DFT results

crystal  space group  case  theory  remark  result  measured
In4PSb3  Amm2, No. 38  -  DFT (PBEsol)  -  E_f -0.1 eV/atom  -
ScAlN2  R-3m  (10-10) surface, 5.3 Å film  MS2  -  conduction band minimum below the vacuum level 4.0 eV  -
Ga3As2P  I-4m2, No. 119  C incorporated on the As sublattice, substituted fraction x = 1/10  r2SCAN meta-GGA  -  theoretical widest band gap in the vicinity of the Fermi level 1.460 eV; theoretical HOMO-LUMO energy gap ΔE_HL 0.000 eV  -
LaIrP(110) surface  I4_1md, No. 109  d_slab = 7.3 Å  r2SCAN+D3(BJ)-ATM  -  mean density of states in a window of roughly ±0.2 eV centred on E_F 0.469 states/eV per atom  -
Ti3NbAl2C2  P3m1, No. 156  N incorporated on the C sublattice (next to 6 Ti), substituted fraction x = 1/8  DFT (PBE)  doubtful: the average over energy may be far from the value at the Fermi level itself, and can even change the other way  mean density of states in a window of roughly ±0.4 eV centred on E_F 0.371 states/eV per atom  -
zincblende TaC(110) surface  -  d_slab = 6.8 Å  DFT-LDA  -  ionization energy 4.5 eV  -
α-quartz SiO2(0001) surface  P3_221, No. 154  d_slab = 9.1 Å  PBE+D3(BJ)  -  conduction band minimum below the vacuum level 4.7 eV  SiO2 (phase not stated): electron affinity = 0.9 eV
TaW(010) surface  P2/m, No. 10  d_slab = 6.8 Å  EAM (force field)  -  γ_surf 2.3 J m-2  -
W2SSe2Te  Cm  sheet, 2 layers  r2SCAN+D3(BJ)  doubtful  harmonic mean of the directional hole effective masses 0.472 m_e  -
β-Si3N4  P63/m  neutral Si vacancy, 28-atom cell, N-rich  optB88-vdW  doubtful: it includes the strain energy of another functional's geometry  energy of formation 8.6 eV  -
KSrCO3F(11-20) surface  P-6m2, No. 187  d_slab = 7.8 Å  DFT (PBE)  doubtful: it includes the strain energy of another functional's geometry  γ_surf 0.4 J m-2  -
rocksalt HfC(001) surface  -  d_slab = 4.6 Å  DFT (PBE)  -  nearest-neighbor distance averaged over all atoms 2.220 Å; slab thickness d between the centres of the outermost atoms 2.249 Å; smallest interatomic separation 2.220 Å  -
2H-SiC  P6_3mc, No. 186  neutral vacancy on the Si sublattice, carbon-rich, 36 atoms/cell  r2SCAN meta-GGA  doubtful: it includes the strain energy of another functional's geometry  energy of formation 7.2 eV  -
SbNbO4  Pna21  neutral Sb vacancy, 48-atom cell, from the pure elements  r2SCAN meta-GGA  -  energy of formation 5.6 eV  -
RbAgHfTe3(001) surface  P2_1/m, No. 11  d_slab = 10.0 Å  MACE-MPA-0+D3(BJ) (machine-learned potential)  -  γ_surf 0.4 J m-2  -
rock-salt ScSe  Fm-3m  -  DFT (PBEsol)  -  length of lattice vector a 5.393 Å; theoretical density 5.248 g cm⁻³; nearest-neighbor distance averaged over all atoms 2.696 Å; smallest interatomic separation 2.696 Å  a = 5.398 Å (NaCl type, 298 K)
YGaSe3  P3m1, No. 156  atomically thin sheet, N = 2 layers  CHGNet 0.3.0+D3(BJ) (machine-learned potential)  -  cleavage energy E_cl 0.3 J m-2  -
FeS  P4/nmm, No. 129  atomically thin sheet, N = 3 layers  PBE+D3(BJ)  doubtful  cleavage energy E_cl 0.5 J m-2  -
wurtzite MgTe(11-20) surface  P6_3mc, No. 186  d_slab = 11.4 Å  PBE+D3(BJ)  doubtful: it includes the strain energy of another functional's geometry  γ_surf 0.4 J m-2  -
LaMn2Li3  P6/mmm, No. 191  Y incorporated on the La sublattice, substituted fraction x = 1/6  DFT (PBEsol)  -  length of lattice vector a 5.166 Å; c lattice constant 4.843 Å; average bond length at the dopant site (6 nearest neighbors) 2.966 Å; volume change per atom -1.006 %  -
Nb2W2Al11Zn  Cm  far pair  WC  -  mean density of states in a window of roughly ±0.4 eV centred on E_F 0.279 states/eV per atom  -
ZnO  F-43m  (110) surface, 11.3 Å film  HSE06@PBE  -  theoretical minimum direct band gap 2.716 eV  bulk ZnO (zinc blende, F-43m): band gap = 3.27 eV
Na2Bi2SO3  Imm2, No. 44  -  r2SCAN meta-GGA  -  theoretical VBM–CBM gap 1.9 eV  -
C15 ZrV2  Fd-3m, No. 227  Hf incorporated on the Zr sublattice, substituted fraction x = 1/8  rev-vdW-DF2  doubtful: it includes the strain energy of another functional's geometry  substitution energy -0.1 eV  -